First-principles data

crystal & space group & system & method & remark & result \\
\hline
Nb2Pt3S8Se2 & P-3m1, #164 & neutral S_Nb defect, periodic cell with 45 atoms & HSE06+D3(BJ) & doubtful: the cells may differ in a second way, such as a distortion that only some of them made, so their differences needn't come from the stated change & average DOS within approximately ±0.4 eV of the Fermi level 0.128 states/eV per atom \\
Ag2GeSSe2 & Cmc21 & (010) surface, 3.6 Å film & r2SCAN+rVV10 & - & ionization potential (IP) 5.45 eV \\